one-shot HSE06 on r2SCAN+rVV10 orbitals and geometries gives a free-standing (101) slab of tetragonal (P42/nmc) ZrO$_2$ with 6 cation layers (indexed on a 3.6 × 3.6 × 5.2 Å cell, bare, doped with 1 Ge for Zr per 45 Å² cell, dopants in the middle layers) (remark: not checked against measurements) a reaction energy for Ge doping that consumes rutile GeO$_2$ and yields monoclinic ZrO$_2$ of 0.226 eV per Ge. r2SCAN on r2SCAN+rVV10 geometries gives a Pca2_1 Hf$_{0.5}$Zr$_{0.5}$O$_2$ (001) slab in vacuum (6 cation layers) (polar axis c, Hf and Zr in alternate planes, 1×2 cell, with 2 × (OH⁻ added on the positive face and H⁺ added on the negative face), doped with 1 Ge for Hf per 53 Å² cell, dopants in the middle layers) (remark: not checked against measurements) a reaction energy for Ge doping that consumes rutile GeO$_2$ and yields monoclinic HfO$_2$ of 0.723 eV per Ge.